A Zr dopant on a Si site adjacent to a Zr dopant on a Si site in α-quartz SiO₂ in #154 (in its lowest form at each charge) was studied in r²SCAN (remark: the pair may not be bound; depends on the cell's size; not checked against measurements), where its shift per unit pressure of the (+1/0) defect level measured from the valence band edge, E_T − E_V equals 129 meV/GPa and its pressure coefficient of the energy separation from the (+1/0) level up to the CBM equals -36 meV/GPa.